DD-PBE0 on HSE06 geometries predicts that a complex of a magnesium atom occupying a zirconium lattice site and an yttrium atom occupying a zirconium lattice site in baddeleyite (zirconia) (charge 0, spin 1/2, about C1 symmetry, nucleus: Zr with 7 O at 2.11 to 2.28 Å, 3.12 Å from the atom with the most spin) has a ⁹¹Zr quadrupole coupling constant C_Q of -41.3 MHz and a ∫(ρ↑ − ρ↓) dV over the atom's Voronoi cell of -0.005 electrons.